First-principles data

Calculations on the (01-1) surface of GeV2O6 (P-1) with DFT-r2SCAN yield a surface energy per unit area of 0.5 J/m².
With r2SCAN+rVV10, we obtain for the (111) surface of AgCu16Hg8Si7Te24S8 (No. 8) a surface energy per unit area of 0.5 J/m².
Calculations on the (0001) surface of Ni2SnSe3 (No. 164) with r2SCAN+rVV10 yield a surface energy per unit area of 0.5 J/m².
With DFT-r2SCAN, we obtain for the (102) surface of ErRhGe (Pnma) a surface energy per unit area of 1.6 J/m².
Calculations on the (015) surface of Sr2Rh3As3 (No. 71) with DFT-r2SCAN yield a surface energy per unit area of 0.8 J/m².
With DFT-r2SCAN, we obtain for the (10-11) surface of Zr6ON (No. 155) a surface energy per unit area of 2.0 J/m².
Calculations on the (131) surface of Ba2PaP3 (No. 12) with DFT-r2SCAN yield a surface energy per unit area of 0.5 J/m².
With DFT-r2SCAN, we obtain for the (101) surface of LaZrPt (No. 62) a surface energy per unit area of 1.1 J/m².